Calculated properties

Task: estimate the r2SCAN+D3(BJ) result for 1T-GeS2 [P-3m1].
Answer: E_form -0.36 eV/atom
Measurements on GeS2 (phase not stated) find a formation enthalpy of -125.4 kJ/mol (298 K).

Task: estimate the HSE result for Ge4N4SO [No. 8] (remark: doubtful: two programs disagree under PBEsol).
Answer: E_form -0.41 eV/atom

Task: estimate the r²SCAN result for Ba2Ag2BiSb [No. 187] ((1+1) SL).
Answer: E_form -0.86 eV/atom

Task: estimate the r²SCAN result for Ag2In [No. 63].
Answer: E_form -0.05 eV/atom